At the DD-PBE0 on HSE06 geometries level, the zinc–gallium complex (Zn_Al–Ga_Al) in corundum (Al₂O₃) (0 charge state, S = 1/2, symmetry close to C1) (remark: HSE06, which gave the structure, may spread the hole too far) shows a net spin on all the Al atoms of -0.02 electrons, a net spin on all the Ga atoms of 0.00 electrons, a net spin on all the O atoms of 0.98 electrons and a net spin on all the Zn atoms of 0.04 electrons.
At the DD-PBE0 on HSE06 geometries level, the scandium–germanium complex (Sc_Al–Ge_Al) in w-AlN (0 charge state, S = 1/2, symmetry close to C1) (remark: this charge is never the stable one) shows a net spin on all the Al atoms of 0.15 electrons, a net spin on all the Ge atoms of 0.24 electrons, a net spin on all the N atoms of 0.41 electrons and a net spin on all the Sc atoms of 0.20 electrons.